{"compound": "Cd3Ag3Al2", "space_group": "P-62m", "method": "DFT-PBEsol", "incompressibility [GPa]": 78}
{"compound": "Cu2AlBSe4", "space_group": "I-4", "method": "DFT-PBEsol", "remark": "without LO-TO splitting", "top zone-centre optical mode [1/cm]": 548}
{"compound": "AgCuF6", "space_group": "P312", "method": "DFT-PBEsol", "ΔH_f [eV/atom]": -1.17}
{"compound": "Ti6IrBi", "space_group": "Pm-3", "system": "+1.5% biaxial strain in the (001) plane", "method": "hybrid DFT (HSE06)", "calculated bandgap energy [eV]": 0.00}
{"compound": "Tl2At3", "space_group": "I4_1/amd", "method": "DFT (r2SCAN)", "ΔH_f [eV/atom]": -0.74}
{"compound": "Li3NbSe3Te", "space_group": "R3m", "method": "DFT (r2SCAN)", "total (electronic + ionic) dielectric constant": 4.5}
{"compound": "B8 aluminum monophosphide", "system": "at p = 2 GPa", "method": "DFT (LDA)", "electronic density of states near the Fermi level (within about 0.2 eV) [states/eV per atom]": 0.167, "mean Fermi speed [10⁵ m/s]": 6.165}
{"compound": "antiferrodistortive strontium titanium trioxide", "method": "DFT-PBEsol", "relative permittivity ε_r (electronic contribution, averaged over directions)": 6.374, "static refractive index n(0) averaged over directions": 2.525, "birefringence (n_e − n_o)": 0.006, "measured": "SrTiO3 (cubic, Pm-3m): refractive index 2.38 (at 656.3 nm); SrTiO3 (perovskite, Pm-3m): electronic permittivity 5.2; SrTiO3 (phase not stated): size of the birefringence 0.0024 (single crystal, fully 18O-substituted, approximate low-temperature maximum, under 1.40 kV/cm along [110], rotating analyzer)"}
{"compound": "La4N2Te3", "space_group": "C2/c", "method": "r2SCAN+SOC", "remark": "doubtful", "harmonic mean of the directional hole effective masses [m₀]": 0.968}
{"compound": "Te2Se", "space_group": "R3m", "system": "at p = 1.5 GPa", "method": "r2SCAN+D3(BJ)", "wavenumber of the lowest-lying optical phonon at the Brillouin zone centre (negative if imaginary) [1/cm]": 85.43}
{"compound": "YRhIn2", "space_group": "Cmcm", "system": "biaxially strained by +1.6% in the (100) plane", "method": "DFT (r2SCAN)", "longest Y–X distance (X = first-shell neighbor) [Å]": 3.452, "out-of-plane strain normal to (100) [%]": -2.154}
{"compound": "elemental sulfur", "space_group": "P3_221", "system": "uniaxial [0001] strain of +1.5%", "method": "DFT (LDA)", "remark": "doubtful: it relaxed to a cell whose proportions differ from the given one's by over 8%", "calculated minimum direct band gap [eV]": 1.510}
{"compound": "TiSn2S3Se3", "space_group": "R3", "method": "HSE06+D3(BJ)", "calculated bandgap energy [eV]": 0.68}
{"compound": "Co3Ir3Ni2Si4", "space_group": "I-42m", "method": "WC", "electronic density of states near the Fermi level (within about 0.4 eV) [states/eV per atom]": 0.887}
{"compound": "Cs3Rb3H3Br2Cl", "space_group": "Cm", "method": "hybrid DFT (HSE06)", "calculated bandgap energy [eV]": 4.11}
{"compound": "Al4ZnGa", "space_group": "P4/mmm", "method": "DFT-PBEsol", "V/N [Å³ per atom]": 16.0}
{"compound": "Gd3ScS", "space_group": "Pm-3m", "method": "optB86b-vdW+U", "net magnetization [μB per atom]": 4.60}
{"compound": "Ca2Cu4Te3Se", "space_group": "Cm", "system": "at 3 GPa", "method": "DFT (r2SCAN)", "wavenumber of the lowest-lying optical phonon at the Brillouin zone centre (negative if imaginary) [1/cm]": 40.43}
{"compound": "niobium(III) nitride", "space_group": "Cm", "method": "DFT (r2SCAN)", "resistivity ρ at 300 K [μΩ-cm]": 80.0, "measured": "NbN (fcc, Fm-3m): resistivity 78 μΩ cm"}
{"compound": "AlTlBi2", "space_group": "I-42d", "method": "DFT (LDA)", "V/N [Å³ per atom]": 34.6}
{"compound": "In4P3Sb", "space_group": "R3m", "method": "DFT (LDA)", "calculated bandgap energy [eV]": 0.00}
{"compound": "SrBa2Zn2Ga2", "space_group": "R-3m", "method": "PET-OMat-S (machine-learned potential)", "remark": "without LO-TO splitting", "top zone-centre optical mode [1/cm]": 155}
{"compound": "Y4RuNi", "space_group": "I422", "method": "BLYP", "electronic density of states near the Fermi level (within about 0.4 eV) [states/eV per atom]": 1.169}
{"compound": "In2Ga2NAs3", "space_group": "Cm", "method": "PET-OMAD-S (machine-learned potential)", "V/N [Å³ per atom]": 21.8}